At the WC level, BaCdPbO4 [I4mm, No. 107] (remark: doubtful: it includes the strain energy of another functional's geometry) shows a mixing energy relative to Ba2PbO4 and Cd2PbO4 in the I4/mmm structure of 28.48 meV per atom.